Calculated properties

| Formula | Symmetry | Theory | Result |
|---|---|---|---|
| trigonal LiThPt2Ga2 | P-3m1, trigonal | r2SCAN | calculated bandgap energy 0.00 eV |
| Fe8Ni | I4/mmm | r2SCAN | CIELAB lightness L* 79; a* coordinate in CIELAB color space 1; b* coordinate in CIELAB colour space 3; C* 3 |
| cubic Mo3Mn | Pm-3n, cubic | r2SCAN | slope of ln(magnetic moment) vs. ln(volume) 1.35; hydrostatic bulk modulus 224 GPa |
| tetragonal Ni2Pd | I4/mmm, tetragonal | r2SCAN | Js 0.59 T; spin polarization P at the Fermi energy -69 % |
| monoclinic TaNb2W2Mo4 | C2/m, monoclinic | r2SCAN | CIELAB lightness L* 81; a* coordinate in CIELAB color space 2; b* coordinate in CIELAB colour space 0.00; C* 2 |
| orthorhombic Ta2VPt3 | Pmma, orthorhombic | r2SCAN | average Bader volume of Ta 13.2 Å3; average Bader volume of V 10.3 Å3; average Bader volume of Pt 19.0 Å3 |
| URuSn | P-62m | r2SCAN | bulk elastic modulus 134 GPa |
| cubic Ca3In2Si3O12 | Ia-3d, cubic | r2SCAN | In 5s orbital occupancy per atom 0.5; occupied In 5s band center relative to the valence band maximum -5.35 eV; In 5p orbital occupancy per atom 0.7; occupied In 5p band center relative to the valence band maximum -3.57 eV; Si 3p orbital occupancy per atom 0.9; occupied Si 3p band center relative to the valence band maximum -3.63 eV |
| monoclinic HgBe2Br6 | C2/c, monoclinic | r²SCAN+rVV10 | energy above the ground-state hull 22 meV per atom; cohesive energy per atom 2.85 eV/atom; mass density 4.76 g cm⁻³; formation enthalpy with spin-orbit coupling -0.913 eV/atom |
| orthorhombic ScMgNi10 | Pmmm, orthorhombic | r2SCAN | principal component of the electric field gradient at the scandium site 3.76 ×10²¹ V/m²; asymmetry parameter η of the Sc EFG tensor 0.04; magnitude of the Sc quadrupole coupling constant 20.0 MHz; highest nuclear quadrupole resonance frequency of scandium 4.29 MHz; principal component of the electric field gradient at the magnesium site 1.70 ×10²¹ V/m²; asymmetry parameter η of the Mg EFG tensor 0.00 |
| rhombohedral BaSrZnGa | R3m, rhombohedral | r²SCAN+rVV10 | bulk elastic modulus 18 GPa |
| Rh4Ir2Pd | R-3m | r2SCAN | average Bader volume of Rh 13.7 Å3; average Bader volume of Ir 14.5 Å3; average Bader volume of Pd 14.3 Å3 |